PET-MAD-S 1.6 (machine-learned potential) gives Zn4SSe2Te [Pmm2] a lowest q = 0 optical phonon frequency ν_opt (minus sign if imaginary) of 55.91 1/cm.
r2SCAN predicts that AlB4N5 [I-4] has a cell parameter a of 5.945 Å, a c of 3.793 Å, a crystallographic density D_x of 3.475 g cm⁻³, an average nearest-neighbor distance of 1.597 Å, a min. N–1NN distance of 1.567 Å and a largest N–ligand distance in the first coordination shell of 1.621 Å.
PET-OMat-S (machine-learned potential) gives Au1 Ca1 La1 Ni1 [Amm2] (remark: without LO-TO splitting) an ω_max(Γ) of 208 1/cm.
PET-MAD-S 1.6+D3(BJ) (machine-learned potential) predicts that Ag1 Au1 Br2 Cl2 [P-1] ((001) plane strained biaxially by -3%) (remark: without LO-TO splitting) has an ω_max(Γ) of 335 1/cm.
PBEsol predicts that CrIr3 [Pm-3m] (+2% uniaxial strain along [111]) has a cell volume per atom of 13.7 Å^3/atom.
PBEsol+DMFT predicts that Br2 Cl1 Nb1 O1 [C2] has a calculated energy band gap of 2.37 eV.
r2SCAN predicts that Pd2 Ta3 [I4/mmm] ((001) plane strained biaxially by +1%) has a cell volume per atom of 16.8 Å^3/atom.
PBEsol gives Br4 Cs5 H1 [C2/m] a conduction-band effective mass of 0.95 m_0.